At the harmonic transition-state theory on r²SCAN+rVV10//rev-vdW-DF2 level, the reaction cyclo[CH2CH2CH2CH2CH2CH]* → cyclo[CH2CH2CH2CH2CHCH]* + H* on Ru(0001) (remark: the same calculation in rev-vdW-DF2 missed its lab check on barriers) shows a log10 of the rate constant of the forward reaction in s⁻¹ at 200 °C of 11.1, a log10 of the rate constant of the forward reaction in s⁻¹ at 300 °C of 11.5, a log10 of the rate constant of the forward reaction in s⁻¹ at 400 °C of 11.7 and a log10 of the reverse rate constant in s⁻¹ at 300 °C, per site at unit coverages of 5.5.
According to harmonic transition-state theory on r²SCAN+rVV10//rev-vdW-DF2, the reaction CH2C* → CH2* + C* on Si-terminated IrSi(011) (axes b < a < c) (remark: the same calculation in rev-vdW-DF2 missed its lab check on barriers; the barrier may be too low, as DFT didn't follow the whole path) has a log10 of the rate constant of the forward reaction in s⁻¹ at 200 °C of -7.9, a log10 of the rate constant of the forward reaction in s⁻¹ at 300 °C of -4.2, a log10 of the rate constant of the forward reaction in s⁻¹ at 400 °C of -1.6 and a log10 of the reverse rate constant in s⁻¹ at 300 °C, per site at unit coverages of 2.6.
At the harmonic transition-state theory on RPBE//rev-vdW-DF2 level, the reaction of adsorbed BH3 with adsorbed Cl to give adsorbed BH2 and adsorbed HCl on Rh(111) pre-covered with 4.0 Cl atoms per nm² (lateral cell area: 1.01 nm²) (remark: only an estimate, as no saddle converged) shows a log10 k_fwd (s⁻¹ per site, unit coverages) at 200 °C of 5.2, a log10 k_fwd (s⁻¹ per site, unit coverages) at 300 °C of 6.7 and a log10 k_fwd (s⁻¹ per site, unit coverages) at 400 °C of 7.8.
At the harmonic transition-state theory on RPBE//rev-vdW-DF2 level, scission of N(CH3)2* into CH3NCH2* and H* on γ-TiAl(110) terminated by Al shows a log10 of the rate constant of the forward reaction in s⁻¹ at 200 °C of -0.4, a log10 of the rate constant of the forward reaction in s⁻¹ at 300 °C of 1.9, a log10 of the rate constant of the forward reaction in s⁻¹ at 400 °C of 3.6 and a log10 of the reverse rate constant in s⁻¹ at 300 °C, per site at unit coverages of 5.6.
At the harmonic transition-state theory on r²SCAN+rVV10//rev-vdW-DF2 level, the reaction HI* → H* + I* on Al/Ni-terminated NiAl(110) (remark: the same calculation in rev-vdW-DF2 missed its lab check on barriers; no saddle, as the path falls straight to the products) shows a log10 of the rate constant of the forward reaction in s⁻¹ at 200 °C of 12.3, a log10 of the rate constant of the forward reaction in s⁻¹ at 300 °C of 12.3, a log10 of the rate constant of the forward reaction in s⁻¹ at 400 °C of 12.3, a log10 of the reverse rate constant in s⁻¹ at 300 °C, per site at unit coverages of -2.6 and a log10 of the reactive sticking coefficient at 300 °C of 0.0.
According to harmonic transition-state theory on r²SCAN+rVV10//rev-vdW-DF2, cleavage of iodine from surface-bound AlCl2I, with AlCl2 and I both staying adsorbed, on Al3Ta(110) terminated by aluminum (remark: the same calculation in rev-vdW-DF2 missed its lab check on barriers) has a log10 of the rate constant of the forward reaction in s⁻¹ at 200 °C of 7.6, a log10 of the rate constant of the forward reaction in s⁻¹ at 300 °C of 8.5, a log10 of the rate constant of the forward reaction in s⁻¹ at 400 °C of 9.2, a log10 of the reverse rate constant in s⁻¹ at 300 °C, per site at unit coverages of 11.2 and a log10 of the reactive sticking coefficient at 300 °C of 0.0.
At the harmonic transition-state theory on optB88-vdW//rev-vdW-DF2 level, SiH2F2(a) → SiH2F(a) + F(a) on the Mo(111) facet (remark: the same calculation in rev-vdW-DF2 missed its lab check on barriers; it probably has a faster way to split) shows a log10 of the rate constant of the forward reaction in s⁻¹ at 200 °C of 11.3, a log10 of the rate constant of the forward reaction in s⁻¹ at 300 °C of 11.6, a log10 of the rate constant of the forward reaction in s⁻¹ at 400 °C of 11.8, a log10 of the reverse rate constant in s⁻¹ at 300 °C, per site at unit coverages of 2.7 and a log10 of the reactive sticking coefficient at 300 °C of 0.0.
According to harmonic transition-state theory on optB88-vdW//rev-vdW-DF2, CHNHC(a) → CHNC(a) + H(a) on the Ir(111) facet (remark: the same calculation in rev-vdW-DF2 missed its lab check on barriers) has a log10 of the rate constant of the forward reaction in s⁻¹ at 200 °C of -0.9, a log10 of the rate constant of the forward reaction in s⁻¹ at 300 °C of 1.5, a log10 of the rate constant of the forward reaction in s⁻¹ at 400 °C of 3.2 and a log10 of the reverse rate constant in s⁻¹ at 300 °C, per site at unit coverages of 1.7.